First-principles data

compound, symmetry, case, theory, remark, result
Ga₃Al₂As₂Sb₃, I4̄m2, -, MACE-MPA-0 (machine-learned potential), -, formation energy -0.24 eV per atom
intermetallic Ba₅AuZn₄, P4/mmm, uniaxially strained by +1.5% along [100], AM05, -, density of states within about 0.2 eV of the Fermi level 0.808 states/eV per atom
intermetallic FeMn₃Ni₃, R3m, uniaxially strained by +1.6% along [0001], PET-MAD-S 1.6 (machine-learned potential), -, volume 10.4 Å³ per atom
PbO2, Pnma, "+1.5% biaxial strain in the (010) plane, other dimensions held", r2SCAN meta-GGA, -, "mean in-plane stress, positive in tension 3.300 GPa"
lead zinc sulfide Pb₃Zn₂S₅, I4/mmm, -, HISS+SOC, -, calculated band gap 0.69 eV
BaAl2In2O7, P63/m, at 4.5 GPa, AM05, doubtful, hole mass (harmonic mean over directions) 2.547 m_e
intermetallic Ti₂Co₃Al, P4/mmm, -2.25% isotropic strain within the (001) plane, MACE-MPA-0 (machine-learned potential), -, volume 12.5 Å³ per atom
strontium calcium titanium nitride SrCaTi₂N₄, P4mm, -, r2SCAN meta-GGA, doubtful, mean electron effective mass 0.31 electron masses